Computed values

* Si, interstitial nitrogen (N_i), charge 0, spin 1/2, about Cs symmetry, nucleus: Si with 4 Si at 2.29 to 2.36 Å, 2.29 Å from the atom with the most spin, mean of 2 alike: DFT-HSE06 net spin within the atom's Voronoi cell 0.028 electrons, atomic s spin population ρs (PAW sphere) 0.001 electrons, d-orbital spin population in the atom's PAW sphere 0.005 electrons